First-principles data

Formula & Space group & Case & Method & Result \\
\hline
ZnGeP2 & P-4m2 & at 600 K & r²SCAN & cubic anharmonic force as a percentage of the harmonic force at classical thermal displacements 22; percentage contribution of four-phonon processes to the scattering of heat-carrying phonons 21; percentage of lattice thermal conductivity from wave-like tunnelling 0.00 \\
NbNdO$_{4}$ & C2/c, monoclinic & 300 K & r²SCAN & cubic anharmonic force as a percentage of the harmonic force at classical thermal displacements 14; percentage contribution of four-phonon processes to the scattering of heat-carrying phonons 15; percentage of lattice thermal conductivity from wave-like tunnelling 11 \\
YInSe3 & R3m & at 300 K & r²SCAN+rVV10 & cubic anharmonic force as a percentage of the harmonic force at classical thermal displacements 20; percentage contribution of four-phonon processes to the scattering of heat-carrying phonons 11; percentage of lattice thermal conductivity from wave-like tunnelling 1 \\
Sr2Mn3Sb2O2 & I4/mmm & at 300 K & r²SCAN & cubic anharmonic force as a percentage of the harmonic force at classical thermal displacements 20; percentage contribution of four-phonon processes to the scattering of heat-carrying phonons 10; percentage of lattice thermal conductivity from wave-like tunnelling 5 \\
Bi$_{2}$CaO$_{6}$ & P$\bar{3}$1m, trigonal & 600 K & r²SCAN & cubic anharmonic force as a percentage of the harmonic force at classical thermal displacements 21; percentage contribution of four-phonon processes to the scattering of heat-carrying phonons 8; percentage of lattice thermal conductivity from wave-like tunnelling 9 \\
YCsSe$_{4}$ & P4/nbm, tetragonal & 300 K & r²SCAN+rVV10 & cubic anharmonic force as a percentage of the harmonic force at classical thermal displacements 20; percentage contribution of four-phonon processes to the scattering of heat-carrying phonons 6; percentage of lattice thermal conductivity from wave-like tunnelling 7 \\
IrIn$_{2}$O$_{6}$ & Pnnm, orthorhombic & 600 K & r²SCAN & cubic anharmonic force as a percentage of the harmonic force at classical thermal displacements 22; percentage contribution of four-phonon processes to the scattering of heat-carrying phonons 11; percentage of lattice thermal conductivity from wave-like tunnelling 12 \\
La$_{2}$SiO$_{5}$ & C2/c, monoclinic & 300 K & r²SCAN & cubic anharmonic force as a percentage of the harmonic force at classical thermal displacements 14; percentage contribution of four-phonon processes to the scattering of heat-carrying phonons 19; percentage of lattice thermal conductivity from wave-like tunnelling 32 \\
TiOBr & Pmmn, orthorhombic & 300 K & r²SCAN+U+rVV10 & cubic anharmonic force as a percentage of the harmonic force at classical thermal displacements 17; percentage contribution of four-phonon processes to the scattering of heat-carrying phonons 17; percentage of lattice thermal conductivity from wave-like tunnelling 2 \\
SrFe$_{2}$P$_{4}$O$_{14}$ & P$\bar{1}$, triclinic & 300 K & r²SCAN+U & cubic anharmonic force as a percentage of the harmonic force at classical thermal displacements 13; percentage contribution of four-phonon processes to the scattering of heat-carrying phonons 14; percentage of lattice thermal conductivity from wave-like tunnelling 15 \\
IrInBiO$_{6}$ & P$\bar{3}$1c, trigonal & 300 K & r²SCAN & cubic anharmonic force as a percentage of the harmonic force at classical thermal displacements 16; percentage contribution of four-phonon processes to the scattering of heat-carrying phonons 15; percentage of lattice thermal conductivity from wave-like tunnelling 21 \\
tetragonal Cd4TeSeS2 & I-42m, no. 121 & for T = 300 K & r²SCAN+rVV10 & cubic anharmonic force as a percentage of the harmonic force at classical thermal displacements 24; percentage contribution of four-phonon processes to the scattering of heat-carrying phonons 29; percentage of lattice thermal conductivity from wave-like tunnelling 2 \\
Al2(Se2O5)(SeO3)2 & Pc & at 600 K & r²SCAN & cubic anharmonic force as a percentage of the harmonic force at classical thermal displacements 20; percentage contribution of four-phonon processes to the scattering of heat-carrying phonons 16; percentage of lattice thermal conductivity from wave-like tunnelling 37 \\
SmBr$_{3}$ & Cmcm, orthorhombic & 300 K & r²SCAN+rVV10 & cubic anharmonic force as a percentage of the harmonic force at classical thermal displacements 18; percentage contribution of four-phonon processes to the scattering of heat-carrying phonons 7; percentage of lattice thermal conductivity from wave-like tunnelling 5 \\
Cd4ZnSe5 & R3m & at 300 K & r²SCAN+rVV10 & cubic anharmonic force as a percentage of the harmonic force at classical thermal displacements 24; percentage contribution of four-phonon processes to the scattering of heat-carrying phonons 32; percentage of lattice thermal conductivity from wave-like tunnelling 3 \\
spinel CdCr2S4 & Fd-3m & at 600 K & r²SCAN & cubic anharmonic force as a percentage of the harmonic force at classical thermal displacements 23; percentage contribution of four-phonon processes to the scattering of heat-carrying phonons 10; percentage of lattice thermal conductivity from wave-like tunnelling 6 \\
ZnSrSb & C2/m, monoclinic & 600 K & r²SCAN+rVV10 & cubic anharmonic force as a percentage of the harmonic force at classical thermal displacements 27; percentage contribution of four-phonon processes to the scattering of heat-carrying phonons 13; percentage of lattice thermal conductivity from wave-like tunnelling 12 \\
LuCsS$_{2}$ & R$\bar{3}$m, rhombohedral & 600 K & r²SCAN+rVV10 & cubic anharmonic force as a percentage of the harmonic force at classical thermal displacements 28; percentage contribution of four-phonon processes to the scattering of heat-carrying phonons 21; percentage of lattice thermal conductivity from wave-like tunnelling 5 \\
Cs$_{3}$As$_{2}$Cl$_{9}$ & P$\bar{3}$m1, trigonal & 300 K & r²SCAN+rVV10 & cubic anharmonic force as a percentage of the harmonic force at classical thermal displacements 24; percentage contribution of four-phonon processes to the scattering of heat-carrying phonons 12; percentage of lattice thermal conductivity from wave-like tunnelling 32 \\
IrRuBaO$_{6}$ & P312, trigonal & 600 K & r²SCAN & cubic anharmonic force as a percentage of the harmonic force at classical thermal displacements 23; percentage contribution of four-phonon processes to the scattering of heat-carrying phonons 15; percentage of lattice thermal conductivity from wave-like tunnelling 12 \\
Ti$_{2}$Mg$_{2}$CaO$_{7}$ & Cmc2$_{1}$, orthorhombic & 600 K & r²SCAN & cubic anharmonic force as a percentage of the harmonic force at classical thermal displacements 20; percentage contribution of four-phonon processes to the scattering of heat-carrying phonons 16; percentage of lattice thermal conductivity from wave-like tunnelling 53 \\
Ti7TaN8 & Fm-3m & at 300 K & r²SCAN & cubic anharmonic force as a percentage of the harmonic force at classical thermal displacements 14; percentage contribution of four-phonon processes to the scattering of heat-carrying phonons 21 \\
chopinite Mg$_{3}$P$_{2}$O$_{8}$ & P2$_{1}$/c, monoclinic & 300 K & r²SCAN & cubic anharmonic force as a percentage of the harmonic force at classical thermal displacements 13; percentage contribution of four-phonon processes to the scattering of heat-carrying phonons 4; percentage of lattice thermal conductivity from wave-like tunnelling 6 \\
NbO & Pm$\bar{3}$m, cubic & 300 K & r²SCAN & cubic anharmonic force as a percentage of the harmonic force at classical thermal displacements 14; percentage contribution of four-phonon processes to the scattering of heat-carrying phonons 17; percentage of lattice thermal conductivity from wave-like tunnelling 1 \\
Cr$_{3}$Ca$_{5}$O$_{12}$Cl & P6$_{3}$, hexagonal & 300 K & r²SCAN+U & cubic anharmonic force as a percentage of the harmonic force at classical thermal displacements 18; percentage contribution of four-phonon processes to the scattering of heat-carrying phonons 17; percentage of lattice thermal conductivity from wave-like tunnelling 48 \\
trirutile MoCr$_{2}$O$_{6}$ & - & 600 K & r²SCAN+U & cubic anharmonic force as a percentage of the harmonic force at classical thermal displacements 20; percentage contribution of four-phonon processes to the scattering of heat-carrying phonons 6; percentage of lattice thermal conductivity from wave-like tunnelling 7 \\
LaYV2O8 & I-4m2 & at 600 K & r²SCAN & cubic anharmonic force as a percentage of the harmonic force at classical thermal displacements 20; percentage contribution of four-phonon processes to the scattering of heat-carrying phonons 18; percentage of lattice thermal conductivity from wave-like tunnelling 19 \\
2H-NbLiS$_{2}$ & P6$_{3}$/mmc, hexagonal & 600 K & r²SCAN & cubic anharmonic force as a percentage of the harmonic force at classical thermal displacements 20; percentage contribution of four-phonon processes to the scattering of heat-carrying phonons 13; percentage of lattice thermal conductivity from wave-like tunnelling 4 \\
hexagonal TcBaO$_{3}$ & - & 300 K & r²SCAN & cubic anharmonic force as a percentage of the harmonic force at classical thermal displacements 16; percentage contribution of four-phonon processes to the scattering of heat-carrying phonons 5; percentage of lattice thermal conductivity from wave-like tunnelling 7 \\
FeSn2(BO3)2 & C2/m & at 300 K & r²SCAN+U+rVV10 & cubic anharmonic force as a percentage of the harmonic force at classical thermal displacements 14; percentage contribution of four-phonon processes to the scattering of heat-carrying phonons 10; percentage of lattice thermal conductivity from wave-like tunnelling 10 \\
Ca$_{5}$Ge$_{3}$O$_{11}$ & P$\bar{1}$, triclinic & 600 K & r²SCAN & cubic anharmonic force as a percentage of the harmonic force at classical thermal displacements 23; percentage contribution of four-phonon processes to the scattering of heat-carrying phonons 22; percentage of lattice thermal conductivity from wave-like tunnelling 59 \\
SnAlAgTe$_{4}$ & I$\bar{4}$, tetragonal & 300 K & r²SCAN+rVV10 & cubic anharmonic force as a percentage of the harmonic force at classical thermal displacements 20; percentage contribution of four-phonon processes to the scattering of heat-carrying phonons 18; percentage of lattice thermal conductivity from wave-like tunnelling 2 \\